B2GP-PLYP-D3(BJ)//ωB97X-D3(BJ) run on gaseous VO2Cl, name: chlorodioxovanadium (remark: not checked against measurements; the double hybrid and the other functionals disagree; spin-contaminated) finished: vertical ionization energy = 12.66 eV, adiabatic ionization energy = 12.13 eV